We ran HSE06 + one-dimensional multiphonon theory on S on C's site next to interstitial C in 4H-SiC (space group P63mc) (on the quasi-cubic site of C, net spin 1 μB at charge +3 and 0 μB at charge +2, in a metastable form at charge +2) (remark: the pair isn't bound at some charges; the repulsion is overstated; such values missed their lab check badly, and real capture can be far faster) and found that its direct multiphonon capture cross-section at 300 K (hole capture at charge +2) is 4.2e-20 cm², its direct multiphonon capture cross-section at 150 K (hole capture at charge +2) is 1.8e-21 cm², its direct multiphonon capture cross-section at 450 K (hole capture at charge +2) is 1.7e-19 cm², its direct multiphonon capture coefficient at 300 K (hole capture at charge +2) is 3.8e-13 cm³/s and its activation energy of the capture cross-section near 300 K (hole capture at charge +2) is 0.10 eV.